According to DFT (r2SCAN), Br$_{\mathrm{i}}$ diffusion in orthorhombic iridium monosilicide in Pnma (stable site: Br on an Si site with the Si kicked out, topmost saddle for [010] hopping, Br surrounded by 4 Si and 4 Ir, host Si pushed off-site) has a closest Br-Si contact of 2.31 angstrom, a closest Br-Ir contact of 2.37 angstrom, a d(Br–V_Si) with the vacancy at the nearest ideal Si site of 1.39 angstrom and a bromine hopping distance of 1.70 angstrom.